Ru₂CoPt₄Al in P4/mmm by HISS (remark: not the ground state) => net magnetization 0.7 Bohr magnetons per atom
LiBa₂AgAs₂ in P6̄m2 by DFT-PBEsol => orientationally averaged effective hole mass (harmonic average) 0.091 m_0
Zr₂TiNi₂Si₃ in Cmc2₁ by MACE-MPA-0 (machine-learned potential) => GH 82.58 GPa, E_VRH 209.8 GPa, νH 0.270, longitudinal wave speed cL in a polycrystal 6.631 km s⁻¹, isotropic aggregate VS 3.722 km s⁻¹, θD^el 499.6 K
Cr₃Si (trichromium silicide) in Fm3̄m by DFT-PBEsol => θD^el 551.3 K; vs measured: Cr3Si (Pm-3n): Debye temperature 439 K (film, from parallel-resistor fit to resistivity curve, Bloch-Grüneisen resistivity fit)
Sr6AgPt in P3 by DFT-PBEsol => formation energy per atom -0.3 eV per atom
NiCuIn₂Bi₄ in P3m1 by PET-OMat-S (machine-learned potential) => softest optical mode frequency at q = 0 (negative if unstable) 39.58 cm^-1
Na2La2BiCl5 in I4/mmm by rev-vdW-DF2 => formation energy per atom -1.8 eV per atom
Bi₂OTe₂ in P4/nmm, under 2 GPa by HSE12s => theoretical Eg 0.9 eV
AgAlO₂ (silver aluminum oxide) in P6₃/mmc, +2.4% (112̄0) biaxial strain by DFT-HSE06 => strong-absorption edge at α = 10 × 10⁴ cm⁻¹ 4.171 eV, reflectivity at 589 nm 13.41 %, refractive index at 589 nm 2.155, k (589 nm) 0.000, refractive index at 193 nm 1.587, k (193 nm) 1.253
SrScPt₂Ga₂ in P3̄m1 by optB88-vdW => D(E) averaged from about 0.2 eV below to about 0.2 eV above EF 0.579 states/eV per atom
Y₃AsO₆ in R3̄ by DFT-HSE06 => theoretical Eg^dir 3.914 eV
B19 TiPt, +3% strain applied along the [010] axis by DFT-PBEsol => reflectivity at 589 nm 49.60 %, refractive index at 589 nm 3.377, k (589 nm) 2.764, refractive index at 193 nm 1.444, k (193 nm) 2.521